Calculations on Ba2Ni7P4 (Pmn21) with DFT (r2SCAN) yield a product of resistivity and electron mean free path along the least favourable axis of 43.4 ×10⁻¹⁶ Ω m².
With DFT (r2SCAN), we obtain for Y4GaN3 (P63/mmc) a product of resistivity and electron mean free path along the least favourable axis of 293 ×10⁻¹⁶ Ω m².